{"compound": "SrZnOTe", "space_group": "P63mc, #186", "method": "MACE-MPA-0 (machine-learned potential)", "VRH shear modulus G [GPa]": 20.44, "Hill-averaged Young's modulus [GPa]": 52.78, "C11 [GPa]": 82.51, "C12 [GPa]": 33.72, "C13 [GPa]": 22.82, "C33 [GPa]": 62.29}
{"compound": "La2PtAg", "space_group": "P4/mmm, #123", "method": "PET-OMat-S (machine-learned potential)", "VRH shear modulus G [GPa]": 10.13, "Hill-averaged Young's modulus [GPa]": 28.76, "C11 [GPa]": 82.62, "C12 [GPa]": 52.22, "C13 [GPa]": 48.14, "C33 [GPa]": 72.84}